- Ca3Ag3Ga [No. 2], Hg substituting for Ga, 1 in 4: hybrid DFT (HSE06) electronic DOS in a window of about ±0.4 eV centered on the Fermi energy 0.477 states/eV per atom
- tritin tetroxide [No. 14]: HSE06+D3 average interlayer distance d 8.127 Å
- chromium disilicide [No. 70], neutral Cr vacancy, 36-atom cell, Si-rich: DFT (r2SCAN) energy of formation 2.19 eV
- Hf2ZrNi4Ge2Si2 [No. 44]: hybrid DFT (HSE06) theoretical band-gap energy 0.00 eV
- Pd4AuCu [No. 123]: PET-OMat-S (machine-learned potential) (remark: without LO-TO splitting) maximum zone-center phonon frequency (no LO-TO splitting) 217 cm⁻¹
- Mg2Cd3Se2Te3 [Cm], (010) surface, 6.7 Å film: DFT (r2SCAN) E_surf 0.38 J/m^2
- Pt3Ni(110) surface [No. 47], 4.4 Å film: hybrid DFT (HSE06) (remark: doubtful) near-E_F spin polarization -19.47 %
- Sn3GeSi2N8 [No. 160], neutral Sn antisite on the Si site (4-fold site), 28-atom cell: DFT (r2SCAN) avg. 1NN radial relaxation around the defect (+ outward, − inward) 0.182 Å, largest displacement magnitude among host-lattice atoms 0.214 Å
- CsCoC4O4 [No. 82], neutral C vacancy, 40-atom cell, from the pure elements: hybrid DFT (HSE06) energy of formation 1.26 eV
- CrB-type YGe(110) surface [No. 63], 11.8 Å film: hybrid DFT (HSE06) electronic DOS in a window of about ±0.2 eV centered on the Fermi energy 0.544 states/eV per atom
- Be6Cd2Zn4Te11Br [P3m1], far pair: hybrid DFT (HSE06) theoretical energy gap between occupied and unoccupied states 1.430 eV
- SrRh2As2(101) surface [No. 139], 15.2 Å film: DFT (r2SCAN) E_surf 0.86 J/m^2